r2SCAN meta-GGA gives O-site F complexed with Hf-site La in baddeleyite-type hafnium(IV) oxide (charge -2, on the O site with 3 Hf at 2.04 to 2.14 Å, atom: F with 3 Hf at 2.07 to 2.74 Å, 2 O at 2.29 to 2.44 Å and 1 La at 2.42 Å, part of the defect) a Bader charge of F (ground state) of -0.82 e.
r2SCAN meta-GGA predicts that the F–vacancy complex in columbium (No. 229) (F at a site neighboring 5 Nb) has a Bader charge of F of -0.84 e and a Bader volume of F of 10.0 Å³.
r2SCAN meta-GGA gives F on O's site next to N on O's site in cubic Y2O3 (Ia-3) (charge 0, atom: F with 4 Y at 2.31 to 2.52 Å, 4 O at 2.88 to 2.99 Å and 1 N at 2.99 Å, part of the defect) a Bader charge of F (ground state) of -0.87 e.
r²SCAN on r²SCAN+rVV10 geometries gives an F atom (bonded to Mo; one of 6 alike) of intact adsorbed MoF6 on a-SiO2 with 2.1 OSiMe3/nm² and 2.1 OH/nm² (surface concentration Γ = 0.69 nm⁻²) (remark: one small patch, and a learned potential made the glass; the surface is metastable, as it has a lower form; at best metastable, as a reacted form is lower; less sure, as electrons probably drifted into a level that the hole pulls down) a Bader charge of F (with the core hole, counting its charge) of 0.05 e and an adsorbate's gain of Bader electrons with the core hole (which overstates the charge transfer) of 0.17.